Computed values

## the gas-phase reaction LaCp2(nPr) → LaCp2 + nPr
a collision-limit estimate on ωB97M(2)//PBE0-D3(BJ) results
remark: not checked against measurements
log10 of an upper bound on the high-pressure rate constant in s⁻¹ at 200 °C: -8.6
log10 of an upper bound on the high-pressure rate constant in s⁻¹ at 300 °C: -3.6
log10 of an upper bound on the high-pressure rate constant in s⁻¹ at 400 °C: 0.0

## the gas-phase reaction W(CO)5(CNMe) → W(CO)4(CNMe) + CO, CNMe: methyl isocyanide
a collision-limit estimate on ωB97M-V//PBE0-D3(BJ) results
remark: not checked against measurements
log10 of an upper bound on the high-pressure rate constant in s⁻¹ at 200 °C: -1.4
log10 of an upper bound on the high-pressure rate constant in s⁻¹ at 300 °C: 2.1
log10 of an upper bound on the high-pressure rate constant in s⁻¹ at 400 °C: 4.5

## gas-phase reaction Mn(SiH3)(CO)5 → Mn(SiH3)(CO)4 + CO
a collision-limit estimate on ωB97M(2)//PBE0-D3(BJ) results
remark: not checked against measurements
log10 of an upper bound on the high-pressure rate constant in s⁻¹ at 200 °C: -5.8
log10 of an upper bound on the high-pressure rate constant in s⁻¹ at 300 °C: -1.6
log10 of an upper bound on the high-pressure rate constant in s⁻¹ at 400 °C: 1.4

## gas-phase reaction LaCp2(OH) → LaCp2 + OH
a collision-limit estimate on ωB97M(2)//PBE0-D3(BJ) results
remark: not checked against measurements
log10 of an upper bound on the high-pressure rate constant in s⁻¹ at 200 °C: -39.6
log10 of an upper bound on the high-pressure rate constant in s⁻¹ at 300 °C: -29.6
log10 of an upper bound on the high-pressure rate constant in s⁻¹ at 400 °C: -22.6

## the gas-phase reaction Ga(CF3)Cl2 → Ga(CF3)Cl + Cl
a collision-limit estimate on PBE0-D3(BJ) results
remark: not checked against measurements
log10 of an upper bound on the high-pressure rate constant in s⁻¹ at 200 °C: -27.3
log10 of an upper bound on the high-pressure rate constant in s⁻¹ at 300 °C: -19.5
log10 of an upper bound on the high-pressure rate constant in s⁻¹ at 400 °C: -14.0

## gas-phase reaction SnCl3(NSi2H6) → SnCl3 + NSi2H6, NSi2H6: disilylamido
a collision-limit estimate on r²SCAN-D4//PBE0-D3(BJ) results
remark: not checked against measurements
log10 of an upper bound on the high-pressure rate constant in s⁻¹ at 400 °C: -2.6

## gas-phase reaction Ru(iPr-amd)2(CO)2 → Ru(iPr-amd)(CO)2 + iPr-amd, iPr-amd: N,N'-diisopropylacetamidinato
a collision-limit estimate on r²SCAN-D4//PBE0-D3(BJ) results
remark: not checked against measurements
log10 of an upper bound on the high-pressure rate constant in s⁻¹ at 400 °C: -0.6

## the gas-phase reaction [Zn(OMe)2]2 → 2 Zn(OMe)2
a collision-limit estimate on CCSD(T)//PBE0-D3(BJ) results
remark: not checked against measurements
log10 of an upper bound on the high-pressure rate constant in s⁻¹ at 200 °C: -1.8
log10 of an upper bound on the high-pressure rate constant in s⁻¹ at 300 °C: 1.8
log10 of an upper bound on the high-pressure rate constant in s⁻¹ at 400 °C: 4.4

## gas-phase reaction Hf(NHMe)(OMe)3 → Hf(OMe)3 + NHMe
a collision-limit estimate on ωB97M(2)//PBE0-D3(BJ) results
remark: not checked against measurements
log10 of an upper bound on the high-pressure rate constant in s⁻¹ at 200 °C: -24.5
log10 of an upper bound on the high-pressure rate constant in s⁻¹ at 300 °C: -16.8
log10 of an upper bound on the high-pressure rate constant in s⁻¹ at 400 °C: -11.4

## the gas-phase reaction NbCl5(NCMe) → NbCl5 + MeCN, NCMe: acetonitrile
a collision-limit estimate on CCSD(T)//PBE0-D3(BJ) results
remark: not checked against measurements
log10 of an upper bound on the high-pressure rate constant in s⁻¹ at 200 °C: 9.6
log10 of an upper bound on the high-pressure rate constant in s⁻¹ at 300 °C: 11.0
log10 of an upper bound on the high-pressure rate constant in s⁻¹ at 400 °C: 11.9

## gas-phase reaction Cr(CO)5(PH3) → Cr(CO)4(PH3) + CO
a collision-limit estimate on PBE0-D3(BJ) results
remark: not checked against measurements
log10 of an upper bound on the high-pressure rate constant in s⁻¹ at 200 °C: -2.2
log10 of an upper bound on the high-pressure rate constant in s⁻¹ at 300 °C: 1.4
log10 of an upper bound on the high-pressure rate constant in s⁻¹ at 400 °C: 4.0

## gas-phase reaction WOF4(PH3) → WOF4 + PH3
a collision-limit estimate on ωB97M-V//PBE0-D3(BJ) results
remark: not checked against measurements
log10 of an upper bound on the high-pressure rate constant in s⁻¹ at 200 °C: 12.2
log10 of an upper bound on the high-pressure rate constant in s⁻¹ at 300 °C: 12.9

## gas-phase reaction [ZnMeF]2 → 2 ZnMeF
a collision-limit estimate on PBE0-D3(BJ) results
remark: not checked against measurements
log10 of an upper bound on the high-pressure rate constant in s⁻¹ at 200 °C: 4.9
log10 of an upper bound on the high-pressure rate constant in s⁻¹ at 300 °C: 7.0
log10 of an upper bound on the high-pressure rate constant in s⁻¹ at 400 °C: 8.5

## gas-phase reaction CuCp(PH3) → CuCp + PH3
a collision-limit estimate on CCSD(T)//PBE0-D3(BJ) results
remark: not checked against measurements
log10 of an upper bound on the high-pressure rate constant in s⁻¹ at 200 °C: -2.9
log10 of an upper bound on the high-pressure rate constant in s⁻¹ at 300 °C: 0.7
log10 of an upper bound on the high-pressure rate constant in s⁻¹ at 400 °C: 3.2

## gas-phase reaction [B(SiH3)3]2 → 2 B(SiH3)3
a collision-limit estimate on PBE0-D3(BJ) results
remark: not checked against measurements
log10 of an upper bound on the high-pressure rate constant in s⁻¹ at 200 °C: -7.9
log10 of an upper bound on the high-pressure rate constant in s⁻¹ at 300 °C: -3.1
log10 of an upper bound on the high-pressure rate constant in s⁻¹ at 400 °C: 0.3

## gas-phase reaction LaCp2(NHMe) → LaCp2 + NHMe
a collision-limit estimate on ωB97M(2)//PBE0-D3(BJ) results
remark: not checked against measurements
log10 of an upper bound on the high-pressure rate constant in s⁻¹ at 200 °C: -20.8
log10 of an upper bound on the high-pressure rate constant in s⁻¹ at 300 °C: -13.7
log10 of an upper bound on the high-pressure rate constant in s⁻¹ at 400 °C: -8.8